Computed values

With HSE06, we obtain for a neutral As-on-Ca antisite (As<sub>Ca</sub>) (10-fold site) in Ca<sub>2</sub>Zn<sub>2</sub>As<sub>3</sub> in P-1, #2 (28-site supercell, all Δμ = 0 relative to the elemental phases) (remark: doubtful: it includes the strain energy of another functional's geometry) a formation energy of 4.36 eV.

Calculations on a neutral P interstitial (P<sub>i</sub>) in SbP in P-1, #2 (36-site supercell, μ_Sb at the Sb-rich limit) with LDA yield a formation energy of 0.85 eV.